Simulation summary

Sr2PI in R-3m, on the lattice of Sr2AsI; PBEsol; calculated Eg^dir: 1.656 eV
C1 Si5 Sn2 in I-4, +3.6% (001) biaxial strain; MACE-MPA-0 (machine-learned potential); cell volume per atom: 20.9 Å^3/atom
I6 Mg1 Na1 Y1 in P312; PBEsol; cell volume per atom: 37.9 Å^3/atom
Ga3 Nb4 in P6/mmm, uniaxial strain ∥ [1-100]: +1%; r²SCAN; mean lateral strain ε_lat: -0.297 %
Ga5 Hf1 Mn2 in I4/mmm, spins antiparallel between neighbouring (101) planes; r²SCAN; DOS near EF (about ±0.4 eV): 0.588 states/eV per atom; maximum site-projected spin moment: 3.542 Bohr magnetons; ΔE vs. FM start: 278.4 meV per Mn atom
α-carbon tetrafluoride; HSE06+BSE; electron–hole binding energy of the lowest direct excitonic state: 3.407 eV; energy of the first bright exciton: 9.575 eV; BSE refractive index at 589 nm: 1.336
Sm1 Zn5 in P6/mmm; SevenNet-l3i5 (machine-learned potential); formation enthalpy: -0.31 eV per atom
Pb4MgSeTe4 in I4/mmm; SevenNet-l3i5 (machine-learned potential); compression modulus: 34 GPa
C21H12OSe2 in P2/c; DSH (remark: doubtful: the cells may differ in a second way, such as a distortion that only some of them made, so their differences needn't come from the stated change); calculated electronic band gap: 2.25 eV
C3 Hf3 Mo1 N1 in Amm2; r²SCAN; density: 12.12 g/cm³; nearest-neighbor distance averaged over all atoms: 2.220 angstrom; lattice constant a: 3.192 angstrom; unit cell dimension b: 6.397 angstrom; cell length c: 9.141 angstrom; mean Mo-site bond distance (CN = 6): 2.251 angstrom
UO3 in P212121, +5.4% shear strain between [100] and [010]; r²SCAN; elastic strain energy: 11.68 meV/atom
F6 In1 Y1 in R-3; LDA (remark: doubtful: it relaxed to a cell whose proportions differ from the given one's by over 8%); elastic-constant Debye temperature TD: 268.6 K
ReSSe in Cm; optB88-vdW (remark: doubtful: it includes the strain energy of another functional's geometry); formation enthalpy: -0.39 eV per atom
Co7 Ir1 in P4/mmm; LDA (remark: doubtful: it includes the strain energy of another functional's geometry); formation enthalpy: 0.18 eV per atom
C14H14N4Se6 in P-1; PBEsol+D3(BJ); DOS near EF (about ±0.4 eV): 0.136 states/eV per atom
Hf2ZrTiO8 in P-42m, -1% biaxial strain in the (001) plane; r2SCANh; calculated Eg^dir: 4.850 eV